When the (10-11) surface of UBi2O6 in P-3m1 (9.5 Å film) is calculated with DFT-r2SCAN, the ionization potential (IP) is 6.13 eV. We ran DFT (LDA) on a (001) film of ZrTaSi (around 7 Å in thickness, indices relative to the ordered structure's axes, outermost Zr exchanged for Ti) and found that its calculated E_g is 0.00 eV. We ran DFT-PBEsol on a tetragonal TiNi₈(100) slab in No. 139 (7.4 Å thick layer) and found that its E_vac − E_F is 4.73 eV. We ran DFT-r2SCAN on a (110) film of AgCu₃ (~8 Å thick ({100} of the parent cubic lattice), outermost Ag replaced by Rh) and found that its E_vac − E_F is 4.66 eV. When the neutral point defect Vac_Ir (next to 6 La and 1 Ni) in rhombohedral La₆Ir₂PtNi in No. 146 (pure-element reservoirs, 30-atom supercell) is calculated with DFT-PBEsol, the energy of formation is 1.58 eV. We ran vdW-DF3-opt2 on an alpha-vanadia(100) slab in No. 59 (8.8 Å thick layer) and found that its ionization potential (IP) is 7.40 eV. When orthorhombic In₇P₃As₃Sb in No. 44 is calculated with DFT (LDA), the calculated energy gap between occupied and unoccupied states is 0.000 eV. We ran HSE06+D3(BJ) on the point defect P_S (site 4 of 5) in triclinic ordered GaTe₀.₃₇₅S₀.₆₂₅ in No. 1 (1 out of 10) (remark: doubtful: it includes the strain energy of another functional's geometry) and found that its substitutional energy is 1.78 eV. We ran PBEsol+D3(BJ) on the point defect C_O (site 1 of 2) in orthorhombic lanthanum gallate (1 out of 24) (remark: doubtful: it includes the strain energy of another functional's geometry) and found that its substitutional energy is 8.66 eV. We ran r2SCAN+SOC on the neutral point defect Geᵢ in orthorhombic Sc₇Ge₂Te₂ in No. 44 (pure-element reservoirs, 33-atom supercell) (remark: doubtful: it includes the strain energy of another functional's geometry) and found that its energy of formation is -0.09 eV. When monoclinic Ce₆Ge₃Br₄Cl₂ in No. 12 is calculated with r2SCAN+D3(BJ), the maximum atom-resolved spin moment is 0.934 μB and the energy of mixing ΔE_mix (reference states: Ce₂GeBr₂ and Ce₂GeCl₂, both in space group P-3m1) is 1.804 meV per atom. We ran PET-OMAD-S (machine-learned potential) on the neutral point defect Al_Zn in orthorhombic Pt₅ZnAl₂ in No. 65 (pure-element reservoirs, 32-atom supercell) and found that its energy of formation is -1.10 eV. When hexagonal CmCl₃ in No. 176 is calculated with LDA (VWN), the maximum atom-resolved spin moment is 6.770 μB. We ran DFT-PBEsol on an orthorhombic LuAu₃(100) slab in No. 59 (9.8 Å thick layer) and found that its surface energy γ is 1.17 J/m^2. We ran BLYP on the neutral point defect Hᵢ in L21 ZrAu₂In (32-site supercell) and found that its density of states within about 0.4 eV of the Fermi energy is 0.407 states/eV per atom. We ran mBEEF on a monoclinic KAgF₅(100) slab in No. 12 (12.7 Å thick layer) and found that its density of states within about 0.2 eV of the Fermi energy is 0.069 states/eV per atom. We ran DFT-HSE06 on Y substituting for Cr in Cr in Im-3m (1 in 32) and found that its substitutional energy is 4.44 eV. When monoclinic Rb₅SrK₂Zn₄Ge₄ in No. 8 (pair in the far arrangement) is calculated with DFT-PBEsol, the pair association energy (negative favors association) is 0.024 eV. We ran DFT-r2SCAN on a NaCl-type gallium(II) telluride(001) slab (14.5 Å thick layer) and found that its density of states within about 0.2 eV of the Fermi energy is 0.406 states/eV per atom. When the neutral point defect Vac_Sc (site 2 of 3) in monoclinic YSc₃In₂N₆ in No. 5 (36-site supercell) is calculated with mBEEF, the total magnetic moment per cell is 3.001 μB and the maximum atom-resolved spin moment is 0.385 μB. When orthorhombic CrSn₂ in No. 70 is calculated with DFT-r2SCAN (remark: not the ground state), the magnetization M is 1.25 Bohr magnetons per atom. When trigonal Rb₂MgCrH₆ in No. 164 is calculated with LDA+SOC, the maximum atom-resolved spin moment is 1.937 μB and the magnitude of the largest atomic orbital magnetic moment is 0.018 μB. When tetragonal ordered Cd₀.₆Zn₀.₄Se₀.₂Te₀.₈ in No. 119 is calculated with DFT (LDA), the electron band mass is 0.05 mₑ. When the neutral point defect Mgᵢ in monoclinic SrMg₄In₈ in No. 12 (26-site supercell) is calculated with r2SCAN+rVV10, the density of states within about 0.4 eV of the Fermi energy is 0.401 states/eV per atom. When a double perovskite La₂NiPtO₆(010) slab (11.3 Å thick layer) is calculated with DFT-r2SCAN, the surface energy γ is 1.48 J/m^2. We ran HISS on rhombohedral Mg₂PbMnO₆ in No. 146 and found that its calculated largest energy gap near the Fermi level is 3.248 eV, its calculated energy gap between occupied and unoccupied states is 3.248 eV and its maximum atom-resolved spin moment is 2.836 μB. When a (10-10) film of RuB (ruthenium monoboride) (approximately 12 Å thick, with Ga on the outermost B sites) is calculated with WC, the E_vac − E_F is 4.01 eV. When a neutral Ta vacancy (next to 12 Al) in Ta2CuAl5 in P4/mmm (32-atom cell) is calculated with DFT-HSE06, the density of states within about 0.4 eV of the Fermi energy is 0.304 states/eV per atom. We ran PET-OMat-S (machine-learned potential) on the neutral point defect Vac_Al in trigonal Y₃CoAl₃Sn₂ in No. 157 (pure-element reservoirs, 27-atom supercell) and found that its energy of formation is 1.90 eV. We ran DFT (LDA) on tetragonal ordered In₀.₅Ga₀.₅Cu in No. 123 and found that its density of states within about 0.4 eV of the Fermi energy is 0.321 states/eV per atom. When an orthorhombic RaAg₂SnS₄(010) slab in No. 23 (10.8 Å thick layer) is calculated with DFT-PBEsol, the surface energy γ is 0.28 J/m^2. When a tetragonal ordered Mg₀.₄Zn₀.₆S₀.₈Se₀.₂(100) slab in No. 119 (7.8 Å thick layer) is calculated with DFT-r2SCAN, the ionization potential (IP) is 6.25 eV.